Calculated properties

## Nb on Hf's site near the interface of monoclinic HfO2(001) on amorphous SiO2, 1.0 Å into the monoclinic HfO2 from interface 2, at a site bonded to 7 O
HISS results
remark: one site in one model; the same calculation in HSE06 missed its lab check
(+1/0) charge transition level above the VBM of monoclinic HfO2: 4.53 eV
(0/-1) charge transition level above the VBM of monoclinic HfO2: 5.73 eV

## additional silver atom in the amorphous Si3N4 matrix, q = +2, midgap Fermi level, mean over the most stable site in each supercell
PBEsol on r2SCAN geometries results
remark: not checked against measurements; a learned potential made the glass; charge or spin leaves the guest in some cells; the guest binds to a flaw of the glass in some cells
E_sol vs. bulk Ag: 3.45 eV
dissolution energy with respect to a free Ag atom: 0.36 eV

## bare TiN(100), ordered monolayer of the amine C10H6F17N (R-NH2 → RNH2*, R = 1H,1H,2H,2H-perfluorodecyl), 2.8 molecules per nm², 1 per cell
rev-vdW-DF2 results
remark: this kind of calculation missed its lab check; such changes were mostly too negative
work function shift relative to the uncoated surface: -0.35 eV

## bromine transfer from SiBr2* to the Sc/Si-terminated ScSi(010) surface (c < a < b axis convention) to give SiBr* and Br*
r2SCAN+rVV10//rev-vdW-DF2 results
remark: the same calculation in rev-vdW-DF2 missed its lab check; no saddle was found on the path
peak energy of the proposed reaction pathway with respect to the adsorbed reactant: 0.00 eV
maximum energy along the proposed reaction path, relative to the gas-phase reactant: -3.65 eV

## third intermediate in the aqueous cleavage of the Ge-O bond of GeF3-OSi(OH)3 (a cluster model of a silicate of Ge) by H3PO4, 3 further explicit waters, etchant at 1 mol/L, associative path; at this point: adduct
ωB97M-V/SMD//B3LYP-D4 results
WBI(Ge–O_leaving): 0.61
intrinsic atomic orbital (IAO) charge on the Ge center: 1.83 e
charge of the departing O atom in the intrinsic atomic orbital basis: -1.00 e

## gaseous PdBr2, name: palladium dibromide
G0W0@ωB97X-D3(BJ)//ωB97X-D3(BJ) results
remark: not checked against measurements
ionisation energy of occupied level 1, counted from the highest, degenerate levels grouped: 9.7 eV
ionisation energy of occupied level 2, counted from the highest, degenerate levels grouped: 10.1 eV
ionisation energy of occupied level 3, counted from the highest, degenerate levels grouped: 10.3 eV
ionisation energy of occupied level 4, counted from the highest, degenerate levels grouped: 10.4 eV
ionisation energy of occupied level 5, counted from the highest, degenerate levels grouped: 12.1 eV
ionisation energy of occupied level 6, counted from the highest, degenerate levels grouped: 12.7 eV

## amorphous oxide with a metal composition of In:Ga:Zn = 1:4:1, O atom (neighbours Ga at 1.79 Å (which has 4 O), In at 2.09 Å (5 O), In at 2.14 Å (4 O); 2.48 Å from the defect) at interstitial H (charge -1; as H on metal; nearest metals In at 1.9 Å, In at 2.1 Å, Ga at 2.8 Å, In at 3.0 Å and Ga at 3.0 Å)
r2SCAN ΔSCF results
remark: not checked against measurements; a learned potential made the glass; usually not the lowest form at this charge; without the cell's charged background, about 0.2 eV higher per unit of positive charge
O 1s core-level binding energy shift relative to the O average in the defect-free film: -0.68 eV

## monoclinic zirconium oxide, Nb-for-Zr substitution neighboring a La-for-Zr substitution (Nb_Zr–La_Zr), charge +1, spin 1/2, about C1 symmetry, nucleus: Zr with 7 O at 2.01 to 2.50 Å, 2.21 Å from the atom with the most spin
PBEsol on HSE06 geometries results
remark: a lower, rearranged state exists; the isotropic part lacks core polarization
anisotropic component (A∥ − A_iso)/2 of the ⁹¹Zr hyperfine tensor: -1.30 MHz

## non-crystalline HfO2 on top of a single WS2 monolayer, Hf atom (bonded to 5 O at 1.99 to 2.18 Å and 1 Hf at 3.56 Å; 2.0 Å from the defect's centre; 5.1 Å into the amorphous HfO2 from the interface) at an O vacancy (charge +1; spin moment 1 μB; 3.2 Å into the amorphous HfO2 from the interface) in a stack
PBEsol ΔSCF on HSE06+D3(BJ) geometries results
remark: atoms' shifts narrowly missed their lab check; one small model of the interface; the frozen core made Hf's shifts 21% too large in test molecules
Hf 4f initial-state shift with respect to the average binding energy in the interior of the amorphous HfO2 without the defect: 0.35 eV
Hf 4f final-state shift, referenced to the mean peak position in the interior of the pristine amorphous HfO2: -0.23 eV

## gallium(III) phosphide (F-43m), carbon replacing phosphorus at the gallium core of the Lomer edge dislocation, Burgers vector 1/2⟨110⟩, line along ⟨110⟩, glide plane (001), core structure: 5/7 ring, one defect per 15.4 Å of line
dielectric-dependent r2SCAN hybrid on r2SCAN geometries results
remark: the same calculation in r2SCAN missed its lab check in Si; includes the potential of a charged line, which depends on the cell; the crystal between the cell's cores is strongly sheared
Eb to the dislocation (q = -1, Eb > 0 attractive): 0.23 eV

## amorphous oxide with a metal composition of In:Ga:Zn = 2:1:1, O atom (neighbours Ga at 1.82 Å (which has 4 O), Zn at 1.92 Å (4 O), In at 2.06 Å (5 O)), non-defective cell, melt-quench realization 7, spectrum broadened by 1 eV, photon energies calibrated using the experimental ZnO peak
LAK with a full core hole on r2SCAN geometries results
remark: such values missed their lab check; a learned potential made the glass
O K-edge XANES onset energy at σ = 0.25 Mb: 532.23 eV
centroid energy of the O K-edge absorption spectrum between 528 and 548 eV: 538.61 eV
O K-edge XAS peak position (1st of 4 peaks): 534.4 eV
absorption peak position E_peak at the O K edge (peak 2 of 4): 536.4 eV
photon energy at the 3rd of 4 O K-edge absorption maxima: 539.5 eV
O K-edge NEXAFS peak position (4th of 4): 544.2 eV

## amorphous oxide with a metal composition of In:Ga:Zn = 3:2:1, O atom (neighbours In at 2.06 Å (which has 4 O), In at 2.21 Å (5 O), In at 2.21 Å (6 O), In at 2.37 Å (6 O); 2.76 Å from the defect) at an O vacancy (charge +2; the missing O was bonded to 4 In; nearest metals In at 2.2 Å, In at 2.4 Å, In at 2.5 Å, In at 2.5 Å and In at 3.0 Å)
r2SCAN with a full core hole results
remark: such values missed their lab check; a learned potential made the glass
chemical shift of the O K absorption edge onset vs. the same atom with the defect absent: -1.24 eV
O K-edge NEXAFS centroid shift referenced to the same atom without the defect: 0.21 eV

## amorphous Al2O3 on an amorphous In3GaZn2O8 substrate, Al atom (bonded to 5 O at 1.73 to 2.01 Å; 3.6 Å from the defect's centre; 2.1 Å into the amorphous Al2O3 from the interface) at an O vacancy with added S (charge +6; 1.1 Å into the amorphous In3GaZn2O8 from the interface) in a stack
r2SCAN ΔSCF on HSE06 geometries results
remark: atoms' shifts narrowly missed their lab check; one small model of the interface; includes a wider rearrangement of the stack; an unsure alignment; atoms move off their sites; the passivant doesn't stay bonded at the defect; the frozen core made Al's shifts 12% off in test molecules
Al 2p core-level shift with respect to the mean binding energy in the interior of a-Al2O3 without the defect: 2.25 eV

## a-InGaO (In:Ga = 1:2), H atom (neighbours In at 1.85 Å (which has 5 O), In at 1.97 Å (6 O); nearest O at 2.45 and 2.48 Å) at interstitial H (charge -1; as H on metal; nearest metals In at 1.8 Å, In at 2.0 Å, Ga at 2.7 Å, Ga at 2.9 Å and Ga at 3.0 Å)
HSE06 on r2SCAN geometries results
remark: such values missed their lab check, which had only other elements; a learned potential made the glass; usually not the lowest form at this charge
C_Q (e²qQ/h) of ²H: 0.045 MHz
quadrupolar asymmetry: 0.57

## hydroxylated anatase TiO2(001) surface (4.7 terminal OH/nm²), Ta atom (in C8H24N4Ta; bonded to 4 N, and to O of the surface) of the adsorbed product of the step O-H* + Ta(NMe2)5 → O-Ta(NMe2)4* + HNMe2, surface coverage 0.78 nm⁻²
r2SCAN ΔSCF on r2SCAN+rVV10 geometries results
remark: its lab check passed, but had no case like this; the real surface's full reconstruction is left out; its calibration, in a metal, may not carry over; the product may have lower forms; less sure for a transition metal in a compound
Ta 4f7/2 BE (vs. E_vac of the adsorbate-free surface, one-point calibration to experiment): 30.45 eV

## bare WC(0001), ending in W, ordered monolayer of the amine C4H11N (R-NH2 → RNH2*, R = butyl)
r2SCAN+rVV10 on rev-vdW-DF2 geometries results
remark: not checked against measurements; a small difference, which magnifies errors
ΔE per added molecule (3.90 → 4.55 molecules/nm², ΔE < 0 favorable): -1.0 eV
ΔE per added molecule (4.55 → 5.47 molecules/nm², ΔE < 0 favorable): -0.8 eV

## bare iridium (111) substrate, band of the bend of CH bonded to two C, Ir and Pt (mixed with the rock of CH2 bonded to C and Ir; the 5th highest in wavenumber of 5 such; 3 modes per cell) at the reacting site after the step Pt(MeCp)Me3 → C9H15Pt* + H* (Pt(MeCp)Me3 dissociates at a C-H bond of the ring's methyl), cell area 1.0 nm²
r2SCAN+rVV10 results
remark: such values missed their lab check in r2SCAN+rVV10; the product may have lower forms
harmonic frequency ω of the band's lowest-frequency mode: 759 cm-1
highest harmonic frequency in the band: 796 cm-1

## clean AlAs (110) facet, neutral Sn atom on Al's site, 1.36 nm² surface cell
r2SCAN+rVV10 results
mean Sn–host bond length ⟨d⟩ at a site in the outermost atomic layer: 2.64 Å
bond length averaged over all bonds from a second-atomic-layer Sn atom to the host lattice: 2.62 Å
average tin–host bond length (tin in the third atomic layer): 2.61 Å
mean Sn-host bond length, fourth atomic layer: 2.60 Å
average bond length between a Sn atom in the sixth atomic layer and its host neighbors: 2.61 Å

## the reaction Ru(acac)2(CO)2(g) + 1/2 Si2H6(g) → Ru(s) + SiH3OC(CH3)(CHC(CH3)(O))(g) + 7/2 CHCOH(g) + 1/4 O2(g), acac: acetylacetonate
optB88-vdW//rev-vdW-DF2 results
remark: this method missed its lab check, putting depositions too far uphill
reaction energy (electronic): 11.35 eV
reaction free energy at 200 °C with each gas at 1 bar: 8.23 eV
reaction free energy at 300 °C with each gas at 1 bar: 7.65 eV
reaction free energy at 400 °C with each gas at 1 bar: 7.07 eV

## clean β-Si3N4(0001) surface, O atom (bonded to C, and to Si of the surface; O-C 1.33 Å, O-surface Si 1.71 Å; one of 2 alike) of intact adsorbed dicobalt hexacarbonyl tert-butylacetylene, surface coverage 0.67 nm⁻²
r2SCAN on r2SCAN+rVV10 geometries results
remark: the surface is metastable, as it has a lower form; partly dissociated, with a bond stretched by over 18%; at best metastable, as a reacted form is lower; a bond of the surface opens
Q_Bader of O (ground state): -1.35 e
highest minus lowest initial-state O 1s core-level shift (CLS) among like atoms: 0.17 eV

## *SiN(C(CH3)(NCH3))(CH3) dissociation to *Me-amd + *Si on Co(0001), Me-amd: N,N'-dimethylacetamidinate
rev-vdW-DF2 results
remark: not checked against measurements
reaction energy for separately adsorbed reactants and products: -0.03 eV

## H-terminated Ge(111) (one H per top Ge atom) with 7.2 H per nm² replaced by F, removal of one surface atom as GeF(g), 1.25 nm² surface cell
RPBE//r2SCAN+rVV10 results
remark: not checked against measurements; an upper bound
energy of removal at the most favourable site found, using surface ligands where any are needed: 2.77 eV

## rutile germanium oxide (P42/mnm), vacant Ge site neighboring a Sb-for-Ge substitution (Va_Ge–Sb_Ge), charge -2, spin 1/2, about C1 symmetry, nucleus: O with 2 Ge at 1.91 Å, with the most spin
PBEsol on HSE06 geometries results
remark: the sign means little, as η is near 1
¹⁷O nuclear quadrupole coupling e²Qq/h: -6.76 MHz

## scandium trialuminide (Pm-3m), random substitution of aluminum by ruthenium, c = 12.0/100 per lattice site, or 16% relative to Al sites only, static ions, directional average
r2SCAN + Kubo-Greenwood on PBEsol geometries results
ρ0: 133 micro-ohm cm
concentration-normalised residual resistivity of the defects: 11 μΩ cm per % of sites